DFT results

## amorphous indium zinc oxide with an atomic In:Zn ratio of 2:1, In atom (bonded to 6 O; 2.61 Å from the defect) at interstitial H (charge -1; as a hydroxyl; nearest metals Zn at 2.4 Å, In at 2.6 Å, In at 2.7 Å, Zn at 2.8 Å and In at 2.9 Å)
HSE06 on r²SCAN geometries results
remark: such values missed their lab check, which had only other elements; a learned potential made the glass; it may ionize in a larger cell; metals trap two of the electrons, and in HSE06 such forms are almost never as stable as charge +1; includes a lasting rearrangement of the glass
indium-115 quadrupolar coupling C_Q: -164 MHz

## amorphous indium gallium oxide with an atomic In:Ga ratio of 2:1, In atom (bonded to 5 O at 2.04 to 2.24 Å), defect-free, quenched sample 3
HSE06 on r²SCAN geometries results
remark: such values missed their lab check, which had only other elements; a learned potential made the glass
indium-115 quadrupolar coupling C_Q: -173 MHz

## amorphous indium zinc oxide with an atomic In:Zn ratio of 5:1, In atom (neighbours O at 2.00, 2.05, 2.09 and 2.13 Å; nearest metal Zn at 3.16 Å; 3.96 Å from the defect) at interstitial H (charge +1; as a hydroxyl; nearest metals In at 2.6 Å, In at 2.7 Å, In at 2.8 Å, In at 2.9 Å and In at 3.1 Å)
r2SCAN results
remark: such values missed their lab check, which had only other elements; a learned potential made the glass
indium-115 quadrupolar coupling C_Q: -259 MHz
EFG asymmetry parameter η: 0.38